compound	system	method	remark	result
Al(CH3)3* dissociation into Al(CH3)2* and CH3* on Al-precovered Mo(321) (5.4 Al/nm²)	in-plane cell area 1.11 nm²	harmonic transition-state theory on optB88-vdW//rev-vdW-DF2	the same calculation in rev-vdW-DF2 missed its lab check on clean surfaces' barriers; an adsorbed state may be short-lived; it may split as it lands; the barrier may be too low, as DFT didn't follow the whole path; may be too fast, as any rise to the separated fragments isn't counted	log₁₀ of the forward rate constant k_f (s⁻¹) at 200 °C 12.3; log₁₀ of the forward rate constant k_f (s⁻¹) at 300 °C 12.4; log₁₀ of the forward rate constant k_f (s⁻¹) at 400 °C 12.4
Rh(CH2CHCH2)3* dissociation to Rh(CH2CHCH2)2(CH2CHCH)* + H* on CH2CHCH2/Rh(111) with 1.9 CH2CHCH2 species/nm²	in-plane cell area 1.57 nm²	harmonic transition-state theory on optB88-vdW//rev-vdW-DF2	the same calculation in rev-vdW-DF2 missed its lab check on clean surfaces' barriers; the barrier may be far too high, as the path may not begin at the reactant's lowest pose; may be too fast, as any rise to the separated fragments isn't counted	log₁₀ of the forward rate constant k_f (s⁻¹) at 200 °C 3.4; log₁₀ of the forward rate constant k_f (s⁻¹) at 300 °C 5.2; log₁₀ of the forward rate constant k_f (s⁻¹) at 400 °C 6.5
the reaction Al(C2H5)(EtCp)* → Al(EtCp)* + C2H5* on Al-terminated NiAl(100)	-	harmonic transition-state theory on r2SCAN+rVV10//rev-vdW-DF2	the same calculation in rev-vdW-DF2 missed its lab check on barriers; an adsorbate's ring lies on the surface, and has nearly left its metal; the saddle is mainly another motion than the bond's breaking	log₁₀ of the forward rate constant k_f (s⁻¹) at 200 °C 8.0; log₁₀ of the forward rate constant k_f (s⁻¹) at 300 °C 8.7; log₁₀ of the forward rate constant k_f (s⁻¹) at 400 °C 9.2; common logarithm of the rate constant of the back reaction in s⁻¹ per site, at 300 °C and unit coverages 5.1
SiHN(CH3)2* → SiN(CH3)2* + H* on Si/Ti-terminated Ti5Si3(0001)	-	harmonic transition-state theory on optB88-vdW//rev-vdW-DF2	the same calculation in rev-vdW-DF2 missed its lab check on barriers; the program warned about an electronic state; the barrier may be too low, as DFT didn't follow the whole path	log₁₀ of the forward rate constant k_f (s⁻¹) at 200 °C 5.9; log₁₀ of the forward rate constant k_f (s⁻¹) at 300 °C 7.3; log₁₀ of the forward rate constant k_f (s⁻¹) at 400 °C 8.2; common logarithm of the rate constant of the back reaction in s⁻¹ per site, at 300 °C and unit coverages 1.5
the reaction CH3OH* → CH3O* + H* on Ru(0001) precovered with 11.8 O per nm²	1.02 nm² cell	harmonic transition-state theory on optB88-vdW//rev-vdW-DF2	the same calculation in rev-vdW-DF2 missed its lab check on clean surfaces' barriers	log₁₀ of the forward rate constant k_f (s⁻¹) at 200 °C 0.6; log₁₀ of the forward rate constant k_f (s⁻¹) at 300 °C 2.7; log₁₀ of the forward rate constant k_f (s⁻¹) at 400 °C 4.2; common logarithm of the rate constant of the back reaction in s⁻¹ per site, at 300 °C and unit coverages 6.3; log10 of the reactive sticking coefficient at 300 °C, neglecting site blocking by the layer -7.3
TiF4(ads) → TiF3(ads) + F(ads) on Al-terminated Al3Ti(110), CH3-precovered at 7.1 nm⁻²	in-plane cell area 1.4 nm²	harmonic transition-state theory on RPBE//rev-vdW-DF2	the surface itself rearranges; the layer rearranges into a lower form than its reference; an adsorbed state may be short-lived; the layer has a lower arrangement that the search missed; counts from the reactant's rearranged layer; the top may be too high, as its layer is in a higher form than the reactant's; the search may have missed a lower arrangement of the layer; the layer is metastable; may be too fast, as any rise to the separated fragments isn't counted; the reactant is unbound in this method, so this means little	log₁₀ of the forward rate constant k_f (s⁻¹) at 200 °C -1.1; log₁₀ of the forward rate constant k_f (s⁻¹) at 300 °C 1.2; log₁₀ of the forward rate constant k_f (s⁻¹) at 400 °C 2.9
dissociation of adsorbed Cu(CH3CH(CH2)CH3) into adsorbed Cu and adsorbed CH3CH(CH2)CH3 on the Al/Cu-terminated (001) surface of η2-CuAl, indexed with b < c < a	-	harmonic transition-state theory on RPBE//rev-vdW-DF2	-	log₁₀ of the forward rate constant k_f (s⁻¹) at 200 °C 4.8; log₁₀ of the forward rate constant k_f (s⁻¹) at 300 °C 6.1; log₁₀ of the forward rate constant k_f (s⁻¹) at 400 °C 7.1; common logarithm of the rate constant of the back reaction in s⁻¹ per site, at 300 °C and unit coverages 6.5
the reaction AlH(CH3)2* → Al(CH3)2* + H* on Al/Co-terminated CoAl(110) precovered with 3.3 CH2CHCH2 per nm²	0.91 nm² cell	harmonic transition-state theory on rev-vdW-DF2	this method missed its lab check on clean surfaces' barriers	log₁₀ of the forward rate constant k_f (s⁻¹) at 200 °C 11.3; log₁₀ of the forward rate constant k_f (s⁻¹) at 300 °C 11.6; log₁₀ of the forward rate constant k_f (s⁻¹) at 400 °C 11.9; common logarithm of the rate constant of the back reaction in s⁻¹ per site, at 300 °C and unit coverages 9.0; log10 of the reactive sticking coefficient at 300 °C, neglecting site blocking by the layer 0.0
elementary reaction cyclo[CH(CH3)CH2CH2CH2CH2]_ads → cyclo[C(CH3)CH2CH2CH2CH2]_ads + H_ads over Al-terminated D023-type ZrAl3(110)	-	harmonic transition-state theory on optB88-vdW//rev-vdW-DF2	the same calculation in rev-vdW-DF2 missed its lab check on barriers	log₁₀ of the forward rate constant k_f (s⁻¹) at 200 °C -2.0; log₁₀ of the forward rate constant k_f (s⁻¹) at 300 °C 0.5; log₁₀ of the forward rate constant k_f (s⁻¹) at 400 °C 2.2; common logarithm of the rate constant of the back reaction in s⁻¹ per site, at 300 °C and unit coverages 2.5; log10 γ at 300 °C, γ = reaction probability per gas-surface collision -10.7
Al(CH3)Cl* → Al(CH3)* + Cl* on Al/Cu-terminated θ-CuAl2(101)	-	harmonic transition-state theory on r2SCAN+rVV10//rev-vdW-DF2	the same calculation in rev-vdW-DF2 missed its lab check on barriers	log₁₀ of the forward rate constant k_f (s⁻¹) at 200 °C 9.6; log₁₀ of the forward rate constant k_f (s⁻¹) at 300 °C 10.0; log₁₀ of the forward rate constant k_f (s⁻¹) at 400 °C 10.3; common logarithm of the rate constant of the back reaction in s⁻¹ per site, at 300 °C and unit coverages 8.5
Si3H8_ad → SiH3SiH2_ad + SiH3_ad on Cl-precovered CoSi2(111) (Si-term., 9.0 Cl_ad/nm²)	in-plane cell area 1.12 nm²	harmonic transition-state theory on RPBE//rev-vdW-DF2	the surface itself rearranges; may include a further rebuilding of the surface; only an estimate, as no saddle converged; the reactant is unbound in this method, so this means little	log₁₀ of the forward rate constant k_f (s⁻¹) at 200 °C -31.1; log₁₀ of the forward rate constant k_f (s⁻¹) at 300 °C -24.0; log₁₀ of the forward rate constant k_f (s⁻¹) at 400 °C -18.9
the reaction TiCpCl3* → Ti(cyclo[CCHCHCHCH])Cl3* + H* on Al-terminated γ-TiAl(110) precovered with 6.6 H per nm²	1.37 nm² cell	harmonic transition-state theory on rev-vdW-DF2	this method missed its lab check on clean surfaces' barriers; the layer rearranges into a lower form than its reference; the layer has a lower arrangement that the search missed; counts from the reactant's rearranged layer; the top may be too high, as its layer is in a higher form than the reactant's; may be too fast, as any rise to the separated fragments isn't counted	log₁₀ of the forward rate constant k_f (s⁻¹) at 200 °C 0.5; log₁₀ of the forward rate constant k_f (s⁻¹) at 300 °C 2.6; log₁₀ of the forward rate constant k_f (s⁻¹) at 400 °C 4.0